Simulation summary

Within r2SCAN meta-GGA, La2Ag4InSn3 (P-4m2) (remark: metallic, and in good metals electrons carry most of the heat) is found to have a B/G of 2.65, a longitudinal elastic wave velocity (v_l) of 3.70 km s⁻¹, a transverse wave speed c_T of 1.85 km s⁻¹, an average sound speed v_avg of 2.08 km s⁻¹, a Debye temperature T_D of 213 K and a minimum phonon thermal conductivity of 0.49 W/m·K.
Within r2SCAN+rVV10, NbSe2Br2 (P-1) is found to have a B/G of 1.73, a longitudinal elastic wave velocity (v_l) of 3.05 km s⁻¹, a transverse wave speed c_T of 1.74 km s⁻¹, an average sound speed v_avg of 1.94 km s⁻¹, a Debye temperature T_D of 194 K and a minimum phonon thermal conductivity of 0.41 W/m·K.
(H3O)(HF)F (P21/c) was studied in r2SCAN+rVV10, where its B/G equals 2.07, its longitudinal elastic wave velocity (v_l) equals 4.05 km s⁻¹, its transverse wave speed c_T equals 2.20 km s⁻¹, its average sound speed v_avg equals 2.45 km s⁻¹, its Debye temperature T_D equals 372 K and its minimum phonon thermal conductivity equals 1.2 W/m·K.
Within r2SCAN+rVV10, CdZn2Te3 (Cc) is found to have a B/G of 2.39, a longitudinal elastic wave velocity (v_l) of 3.63 km s⁻¹, a transverse wave speed c_T of 1.88 km s⁻¹, an average sound speed v_avg of 2.11 km s⁻¹, a Debye temperature T_D of 202 K and a minimum phonon thermal conductivity of 0.43 W/m·K.
Within r2SCAN meta-GGA, PdAs4 (P21/c) (remark: metallic, and in good metals electrons carry most of the heat) is found to have a B/G of 2.40, a longitudinal elastic wave velocity (v_l) of 4.32 km s⁻¹, a transverse wave speed c_T of 2.24 km s⁻¹, an average sound speed v_avg of 2.51 km s⁻¹, a Debye temperature T_D of 273 K and a minimum phonon thermal conductivity of 0.66 W/m·K.
Within r2SCAN+rVV10, CH3NH3AsO2·H2O (P21) is found to have a B/G of 2.41, a longitudinal elastic wave velocity (v_l) of 4.19 km s⁻¹, a transverse wave speed c_T of 2.16 km s⁻¹, an average sound speed v_avg of 2.42 km s⁻¹, a Debye temperature T_D of 345 K and a minimum phonon thermal conductivity of 1.1 W/m·K.
Ca3Au3Al8 (C2/m) was studied in r2SCAN meta-GGA (remark: metallic, and in good metals electrons carry most of the heat), where its B/G equals 1.75, its longitudinal elastic wave velocity (v_l) equals 5.00 km s⁻¹, its transverse wave speed c_T equals 2.85 km s⁻¹, its average sound speed v_avg equals 3.16 km s⁻¹, its Debye temperature T_D equals 350 K and its minimum phonon thermal conductivity equals 0.82 W/m·K.
C14H10O6U (C2/m) was studied in r2SCAN+rVV10, where its B/G equals 2.26, its longitudinal elastic wave velocity (v_l) equals 3.17 km s⁻¹, its transverse wave speed c_T equals 1.67 km s⁻¹, its average sound speed v_avg equals 1.87 km s⁻¹, its Debye temperature T_D equals 254 K and its minimum phonon thermal conductivity equals 0.75 W/m·K.